Simulation summary

| Compound | System | Functional | WF [eV] |
|---|---|---|---|
| NiSe | two-dimensional (2D) nanosheet, isotropic in-plane strain of +1% | DFT (PBEsol) | 4.56 |